According to r²SCAN, a neutral native Ti interstitial in Ti₄N₃ (space group Cmmm, no. 65) (28-atom supercell) has a density of states within about 0.4 eV of the Fermi level of 0.475 states/eV per atom.

According to r²SCAN, a neutral Ge vacancy (next to 3 Pd) in La2PdCuGe2 (space group P-6m2) (24-atom cell) (remark: doubtful: the cell's symmetry or starting geometry may have kept it from a lower structure) has a density of states within about 0.4 eV of the Fermi level of 0.457 states/eV per atom.

At the PBEsol level, a neutral vacancy on the Sb sublattice in Y₅Au₂Sb (space group I4/mcm, no. 140) (32-atom supercell) shows a density of states within about 0.4 eV of the Fermi level of 0.953 states/eV per atom.

According to LDA, a N-on-C substitution (site 2 of 2) in HfNb₄C₃ (space group P6₃/mmc, no. 194) (doped with 5.56% nitrogen) has a density of states within about 0.4 eV of the Fermi level of 0.590 states/eV per atom.

At the MS1 level, Ir₃S₂Te₄ (space group C2/m, no. 12) shows a density of states within about 0.4 eV of the Fermi level of 0.204 states/eV per atom.

According to rev-vdW-DF2, a neutral vacancy on the Se sublattice in La₂PtSe (space group P6₃/mmc, no. 194) (32-atom supercell) has a density of states within about 0.4 eV of the Fermi level of 0.726 states/eV per atom.

At the r2SCAN+D3(BJ) level, a Si-on-C substitution (next to 1 Hf and 5 Ti) in Hf₂Ti₃C₄ (space group C2/m, no. 12) (1/12 substitution) shows a density of states within about 0.4 eV of the Fermi level of 0.282 states/eV per atom.

At the r²SCAN level, a neutral Zr-on-In antisite defect (12-fold site) in ZrIrIn₅ (space group P4/mmm, no. 123) (28-atom supercell) shows a density of states within about 0.4 eV of the Fermi level of 0.433 states/eV per atom.